## zinc blende GaN with Li on 4.17% of the cation sites and Zr on 8.33% of the cation sites, stress-free, one quasi-random Ga42Zr4Li2N48 cell
DFT-PBEsol results
remark: not checked against measurements
energy referenced to the wurtzite polymorph: 45.8 meV per formula unit

## the reaction cyclo[CH2CH2CHCHCH2CHCHCH]* → cyclo[CH2CHCHCHCH2CHCHCH]* + H* on Rh(111)
r2SCAN+rVV10//rev-vdW-DF2 results
remark: not checked against measurements; the slab's lower magnetic state isn't used
energy of reaction with all species adsorbed separately: -0.50 eV

## calcium-doped Hf$_{0.5}$Zr$_{0.5}$O$_{2}$ in the polar Pca2_1 phase, Ca on 3.12% of cation sites with compensating V_O on 1.56% of O sites, (001)-oriented film, ε = -3% (biaxial), one Zr$_{16}$Hf$_{15}$CaO$_{63}$ special quasirandom structure, monodomain, x1 along the long cell axis, x3 along P referenced to fluorite
r2SCAN+rVV10 results
clamped-ion elastic modulus C33: 456 GPa

## O vacancy near the amorphous Al$_{2}$O$_{3}$/amorphous InGaZn$_{4}$O$_{7}$ interface, 3.0 Å from interface 1 in a-Al$_{2}$O$_{3}$, coordinated by 3 Al
TASK results
remark: one site in one model; one charge is only metastable; the defect moves or rebonds away from this site; not converged with the cell's size; a lower structure may be missing; the same calculation in HSE06 missed its lab check
+2/0 trap level above the valence band edge of amorphous InGaZn$_{4}$O$_{7}$: 3.08 eV

## amorphous InGaZnO$_{4}$ quenched at 3 K/ps, O atom (bonded to 1 In and 2 Ga; to 2 In and 2 Ga without the defect; 3.16 Å from the defect) at an O vacancy holding two H (charge 0; as two H on metals; the missing O was bonded to 3 Ga; nearest metals Ga at 1.6 Å, Ga at 2.1 Å, Ga at 2.8 Å, Ga at 2.9 Å and Zn at 3.3 Å)
HSE06 on r2SCAN geometries results
remark: such values missed their lab check; a learned potential made the glass; includes a lasting rearrangement of the glass
NQCC C_Q for ¹⁷O: 3.89 MHz

## clean Cu(111), C atom (bonded to 3 H, and to 3 Cu of the surface) of intact adsorbed CH3, surface concentration Γ = 1.14 nm⁻²
r2SCAN on r2SCAN+rVV10 geometries results
net Bader charge of the carbon atom in the ground state: -0.39 e
final-state partial charge on C from Bader analysis, including the charge of the core hole: -1.20 e
Bader electron gain ΔN of the adsorbate in response to core ionization (overestimates the transferred charge): 0.60

## α-cristobalite SiO$_{2}$(101) surface with 4.9 single silanols/nm², etch step (*O)2SiF2 + H2(g) → (*O)SiHF2 + *OH (H2 breaking the Si-O back bond; once the site has reacted with 1 HF), 1.63 nm² supercell
HSE06-D3(BJ)//r2SCAN+rVV10 results
remark: not checked against measurements
ΔE$_{ads}$ prior to reaction (< 0 when bound): -0.11 eV
ΔE (separated reactants → product): 0.85 eV

## Rh$_{5}$Si$_{3}$ (Pbam)
rev-vdW-DF2 results
Δ$_{f}$H at T = 298 K within the harmonic approximation: -0.719 eV atom⁻¹

## NH$_{2}$/NH-terminated amorphous Si$_{3}$N$_{4}$ (4.3 NH$_{2}$/nm², 4.3 NH/nm²), HfCl4 adsorbed on a full inhibitor layer of 1,2-ethanedithiol (bound by ethanedithiol + NH2* → C2H5S2* + NH3; 3.4 per nm²), 1.16 nm² surface unit cell
transition-state theory on optB88-vdW//r2SCAN+rVV10 results
remark: not checked against measurements; one patch of a glass that a learned potential made; the reference layer relaxed to a lower form; the slab has a lower form; with estimated vibrations
molecular desorption activation energy from the local Arrhenius slope at 250 °C: 1.18 eV
log10 of the molecular desorption rate constant in s⁻¹ at 150 °C: 3.4
log10 of the molecular desorption rate constant in s⁻¹ at 250 °C: 6.1
log10 of the molecular desorption rate constant in s⁻¹ at 350 °C: 7.9

## one Ti atom on free-standing graphene with a divacancy whose 4 rim atoms are replaced by N
RPBE on r2SCAN+rVV10 geometries results
remark: the same calculation in r2SCAN+rVV10 missed its lab check
E$_{bind}$ at the most favourable binding site, free-atom reference, positive when bound: 7.42 eV
E$_{TS}$ (through-sheet penetration, free atom = 0): -6.85 eV
energy at the most stable site relative to an adatom on the pristine sheet: -6.29 eV
E$_{TS}$ for penetration vs. adatom on the pristine sheet: -5.73 eV

## D022 Al3Hf(112) with 16.4 O atoms per nm², deposited at random and annealed, mean of 2 samples, 116 Å² surface cell
LAK + Boltzmann transport results
remark: the same calculation in r2SCAN missed its lab check on pure metals
1 - p (0 for a specular surface): 0.875
current-direction-averaged slope of film resistivity versus inverse thickness per surface, thick-film limit: 23.14 μΩ cm nm
one surface's contribution to (ρ − ρ$_{0}$)d in a thick film with current along [11$\bar{1}$]: 26.39 μΩ cm nm
one surface's contribution to (ρ − ρ$_{0}$)d in a thick film with current along [1$\bar{1}$0]: 19.87 μΩ cm nm

## amorphous mixed oxide of indium, gallium and zinc in the atomic proportions 5:1:6, Zn atom (bonded to 4 O; 3.68 Å from the defect) at an O vacancy (charge +2; the missing O was bonded to 4 In; nearest metals In at 1.8 Å, In at 2.2 Å, In at 2.2 Å, In at 2.8 Å and In at 3.6 Å)
LAK on r2SCAN geometries results
remark: such values missed their lab check; a learned potential made the glass; includes a lasting rearrangement of the glass
⁶⁷Zn quadrupolar coupling constant C_Q: 22.4 MHz

## amorphous gallium zinc oxide with an atomic Ga:Zn ratio of 5:1, O atom (bonded to 2 Ga and 1 Zn; 2.53 Å from the defect) at an O vacancy (charge 0; the missing O was bonded to 2 Ga and 1 Zn; nearest metals Ga at 1.6 Å, Ga at 1.8 Å, Zn at 2.5 Å, Ga at 3.0 Å and Ga at 3.3 Å)
DFT-r2SCAN results
remark: not checked against measurements; a learned potential made the glass; with the core hole its sign may differ
initial-state oxygen 1s core-electron binding energy minus its mean value in the film without defects: 0.32 eV
initial-state ΔBE(O 1s) vs. the same atom without the defect: 0.38 eV

## reaction TaCl$_{5}$(PH$_{3}$)(g) + e⁻ → TaCl$_{5}$(g) + PH$_{3}$⁺(g) + 2e⁻
PBE0-D3(BJ)//ωB97X-D3(BJ) results
remark: not checked against measurements
thermochemical threshold E$_{th}$(0 K): 10.41 eV

## dissociation of an isolated CoBr(CO) molecule into Co(CO) and Br⁻ upon capture of a free electron
ωB97M-V//ωB97X-D3(BJ) results
remark: not checked against measurements; spin-contaminated
thermochemical threshold E$_{th}$(0 K): 0.86 eV

## Os (P63/mmc), free-standing 0.73 nm diameter [0001] nanowire, 13 atoms per repeat
RPBE on rescaled r2SCAN geometries results
remark: not checked against measurements
energy per atom relative to the bulk crystal at 0 K: 1.786 eV atom⁻¹
(E − E$_{bulk}$)/A at 0 K (A the nominal surface area): 3.67 J/m^2